Computed values

GaAs in F-43m, Sn on Ga's site at the Ga core of the Lomer edge dislocation, Burgers vector 1/2⟨110⟩, line along ⟨110⟩, glide plane (001), core structure: 5/7 ring, one defect per 16.0 Å of line / HSE06 on r²SCAN geometries (remark: the same calculation in r2SCAN missed its lab check in Si; includes the potential of a charged line, which depends on the cell; the crystal between the cell's cores is strongly sheared) / dislocation binding energy of the defect with charge +1, positive if attractive: 0.84 eV
Si in Fd-3m, interstitial Mo at the Frank partial of vacancy type, Burgers vector 1/3⟨111⟩, line along ⟨110⟩, fault plane (111), core structure: 5/7 ring, with every atom fourfold, one defect per 15.4 Å of line / HSE06 on r²SCAN geometries (remark: the same calculation in r2SCAN missed its lab check) / dislocation binding energy of the defect with charge 0, positive if attractive: 1.14 eV / dislocation binding energy of the defect with charge +1, positive if attractive: 1.24 eV
InP in F-43m, Cu_i at the P core of the perfect 60° dislocation, Burgers vector 1/2⟨110⟩, line along ⟨110⟩, glide plane (111), core structure: glide set, with a 5/7 ring and a single period, one defect per 16.7 Å of line / r2SCAN (remark: this method missed its lab check in Si; includes the potential of a charged line, which depends on the cell) / dislocation binding energy for a Fermi level 0.53 eV above the valence band maximum, positive if attractive: 1.46 eV / dislocation binding energy for a Fermi level 0.89 eV above the valence band maximum, positive if attractive: 1.46 eV
SiC in P63mc, tantalum on the silicon sublattice at a threading edge dislocation with b = 1/3⟨11-20⟩, 4H, Burgers vector b = 1/3⟨11-20⟩, dislocation line ∥ [0001], (1-100) glide plane, most stable core found, one defect every 10.1 Å along the dislocation / HSE06 on r²SCAN geometries (remark: the same calculation in r2SCAN missed its lab check in Si; may not be converged with the cell's size; a better reconstructed core would probably bind less) / binding energy to the dislocation (positive = attractive) for a mid-gap Fermi level, charge state 0 at the core and +1 in the bulk: 3.50 eV / dislocation binding energy of the defect with charge +1, positive if attractive: 3.14 eV / dislocation binding energy of the defect with charge 0, positive if attractive: 4.44 eV